Simulation summary

1. BiSbOS2 (space group P4/nmm): r2SCAN+rVV10 shifted to the HSE06 gap real refractive index (589 nm) 2.86
2. AuInAl (space group P4/nmm), 197Au Mössbauer resonance: DFT (r2SCAN) Mössbauer quadrupole splitting of gold 0.07 mm/s
3. Rb2LiVO4 (space group Cmc21), at 300 kelvin: DFT (r2SCAN) lattice contribution to the thermal conductivity along a within one grain of size 100 nm 1.2 W/(m K), intragrain lattice thermal conductivity along b for a grain size of 100 nm 0.65 W/(m K)
4. 19H-silicon carbide (space group P3m1), hole carriers: HSE06 with spin–orbit coupling 600 K Seebeck coefficient when doped to 1e+18 carriers per cubic centimeter 698 μV/K, 600 K Seebeck coefficient when doped to 1e+19 carriers per cubic centimeter 499 μV/K
5. Pb3IrO7 (space group Cmcm): DFT (r2SCAN) zz component of the Ir electric-field-gradient tensor in its principal axis system -11.9 ×10²¹ V/m², EFG asymmetry parameter η at the Ir site 0.09, abs(CQ) for Ir 235 MHz, maximum iridium nuclear quadrupole resonance (NQR) frequency 118 MHz
6. Cd2OSe (space group I-42d), cobalt substitutional on cadmium (CoCd): r2SCAN with HSE06 band edges charge-state transition level (1+/0) under the CBM 0.17 eV
7. V4MoMn (space group P-3m1): r2SCAN with spin–orbit coupling orbital contribution to the Mn magnetic moment with spins oriented along the c axis 0.006 μ_B, Mn orbital magnetic moment (spin quantization axis along a) 0.009 μ_B
8. Zn4B6O12Se (space group I-43m), at 600 kelvin: DFT (r2SCAN) κ_lat 9.1 W/(m K), polycrystalline lattice thermal conductivity (100 nm grain size) 4.9 W/(m K), lattice thermal diffusivity 2.6 mm²/s
9. Rb2ZnBiH (space group P21/m): r2SCAN+rVV10 shifted to the HSE06 gap coefficient of direct absorption for 589 nm light 8.1 per μm
10. Sc4PtGe3 (space group Pmm2): DFT (r2SCAN) zz component of the Pt electric-field-gradient tensor in its principal axis system 18.1 ×10²¹ V/m², EFG asymmetry parameter η at the Pt site 0.86
11. ReP3 (space group Pnma): r2SCAN with spin–orbit coupling (remark: The undoped crystal's own electrons and holes change the coefficient by 10 μV/K or more up to 10¹⁸ per cm³ at 300 K, up to 10²⁰ at 600 K and up to 10²⁰ at 900 K, and the second set's often at heavier doping and lower temperature too. Those values, of which some even have their sign reversed, hang on the gap, and on giving electrons and holes the same relaxation time. r2SCAN usually makes a gap too narrow. HSE06 gives these bands a gap of 0.39 eV) Seebeck coefficient along a at zero doping and T = 300 K 5 μV/K, Seebeck coefficient along a at zero doping and T = 600 K 8 μV/K, intrinsic Sbb(300 K) -28 μV/K
12. CdBeTe2 (space group Cm): r2SCAN+rVV10 rms displacement of Te along the a axis at 298 K 0.107 Å, RMS atomic displacement (Te, b axis, 298 K) 0.110 Å, 298 K rms displacement ⟨u_c²⟩^(1/2) of tellurium atoms 0.104 Å
13. CsAgTcF6 (space group P-31c): r2SCAN shifted to the HSE06 gap absorption threshold for vertical transitions at α = 10 μm⁻¹ 4.84 eV
14. Cu2Al2SeS3 (space group C2): DFT (r2SCAN) (remark: signs depend on the cell's orientation) electro-optic tensor element r63 0.36 pm/V, electro-optic tensor element r52 0.29 pm/V, electro-optic tensor element r22 0.29 pm/V, electro-optic tensor element r41 0.23 pm/V, electro-optic tensor element r43 0.19 pm/V, electro-optic tensor element r32 0.13 pm/V
15. α-cristobalite-type SiO2 (111)/Os (0001) interface: r2SCAN+rVV10 with HSE06 band edges electron injection barrier 3.50 eV
16. Cu3Ta7O19 (space group P63/m), hole carriers: hybrid DFT (HSE06) 900 K Seebeck coefficient when doped to 1e+18 carriers per cubic centimeter 786 μV/K, 900 K Seebeck coefficient when doped to 1e+19 carriers per cubic centimeter 587 μV/K, 900 K Seebeck coefficient when doped to 1e+20 carriers per cubic centimeter 389 μV/K, 900 K Seebeck coefficient when doped to 1e+21 carriers per cubic centimeter 192 μV/K